DFT results

Within hybrid DFT (HSE06), Rb₂Zn₂OSe₂ in C2/m is found to have a volume of 24.5 Å³/atom. rubidium dibromoiodate in P6₃/mmc was studied in rev-vdW-DF2, where its ΔH_f equals -1.16 eV atom⁻¹. Ir₃Al₅ in P2/m was studied in hybrid DFT (HSE06), where its elastic Debye temperature θ_D equals 324.6 K. ordered K₀.₇₅Rb₀.₂₅I in Cmmm was studied in DD-RSH-CAM, where its theoretical direct gap E_g,dir equals 6.573 eV. Within PET-OMAD-S (machine-learned potential), MgPtGa₃ in I4mm is found to have a volume of 17.5 Å³/atom. Within optB88-vdW, ordered RuAl₀.₇₅In₂.₂₅ in P1 (remark: doubtful: it includes the strain energy of another functional's geometry) is found to have a ΔH_f of -0.17 eV atom⁻¹. Within DFT (PBEsol), Zn₇Sn₃ in C2/m is found to have a frequency of the lowest Γ-point optical mode (negative values denote imaginary frequencies) of 20.03 cm⁻¹. Within DFT (PBEsol), bismuth(III) arsenate in I4₁/a (-1% biaxial strain in the (110) plane) is found to have an energy relative to the unstrained structure of 1.569 meV per atom and an average in-plane stress (tensile positive) of -1.982 GPa. Within DFT (r2SCAN), W₂IrCu in Cmmm (remark: doubtful) is found to have an average band velocity magnitude at E_F of 4.735 10⁵ m/s. Within DFT (PBEsol), Cd₂Zr₃O₈ in C2/m (-1.6% uniaxial strain along [001]) (remark: without LO-TO splitting) is found to have a highest Γ-point phonon frequency of 651 cm⁻¹. CaYPt₂ in Fm-3m was studied in DFT (LDA), where its volume equals 19.7 Å³/atom. Within hybrid DFT (HSE06), AcAg₂BS₄ in I222 (-1.2% uniaxial strain along [100]) is found to have a frequency of the lowest Γ-point optical mode (negative values denote imaginary frequencies) of 25.25 cm⁻¹.